compound & symmetry & system & method & theoretical E$_{g}$ (direct) [eV] \\
\hline
monoclinic Cl$_{2}$Ti & C2/m & two-dimensional (2D) nanosheet, 1L nanosheet & r2SCAN+D3(BJ) & 0.516 \\